First-principles data

We ran PBE on substitutional fluorine on the oxygen site (F$_\text{O}$) (4-fold site) in Cu7 In1 O4 (P2/m, No. 10) (1 out of 8) (remark: doubtful: it includes the strain energy of another functional's geometry) and found that its ΔE$_{sub}$ is -0.16 eV.
When the (010) surface of FeNiB2 (Pmc21) (11.7 Å film) is calculated with PBEsol (remark: doubtful), the mean NN distance is 1.929 Å, the separation of the film's two opposite outermost atomic planes is 10.52 Å and the shortest interatomic distance d$_{min}$ is 1.710 Å.
In the lab, undoped Al1 Sb1 (phase not stated) shows a band gap of 1.65 eV (77 K, indirect). When substitutional titanium on the aluminum site (Ti$_\text{Al}$) in Al1 Sb1 (P3m1, No. 156) (1 out of 18) is calculated with HSEsol (remark: doubtful), the calculated largest spacing between adjacent energy levels near the Fermi level is 1.557 eV.
We ran PBE on the (001) pyrite-type RhSe$_{2}$ surface (Pa-3, No. 205) (6.1 Å slab) and found that its mean NN distance is 2.489 Å, its separation of the film's two opposite outermost atomic planes is 4.486 Å and its shortest interatomic distance d$_{min}$ is 2.475 Å.
When Au1 Cu1 Sn2 (P-3m1, No. 164) is calculated with PBEsol, the density of states within about 0.2 eV of the Fermi energy is 0.340 states/eV per atom and the Fermi velocity averaged over the Fermi surface is 11.05 10⁵ m/s.
We ran PET-OMat-S (machine-learned potential) on the (10-11) ilmenite CdTiO$_{3}$ surface (8.7 Å slab) and found that its γ$_{surf}$ is 0.90 J/m2.
When the (11-20) Si3 Sn1 surface (P3m1, No. 156) (8.1 Å film with H-terminated surfaces) is calculated with r2SCAN, the calculated band gap is 1.77 eV.
Measurements on SiO2 (amorphous) find an electron affinity of 0.9 eV (300 K, approximate). When the (0001) alpha-quartz SiO$_{2}$ surface (P3$_{2}$21, No. 154) (10.9 Å slab) is calculated with r²SCAN+D3(BJ), the conduction band minimum below the vacuum level is 4.24 eV.
We ran PBEsol on Al2 Nb1 Sb2 Sc1 (F222, No. 22) and found that its density of states within about 0.4 eV of the Fermi energy is 0.481 states/eV per atom.
We ran r²SCAN+rVV10 on Al1 B3 Ga2 N3 P3 (P-62m, No. 189) and found that its mean atomic volume is 15.1 Å³ per atom.
When Ca1 O6 Sr1 W1 Zn1 (Pc, No. 7) is calculated with LDA, the ΔE$_{f}$ is -2.85 eV/atom.
We ran r2SCAN on a nanosheet of Pt1 S2 (P-3m1, No. 164) (layer count 3) and found that its conduction band minimum below the vacuum level is 4.95 eV.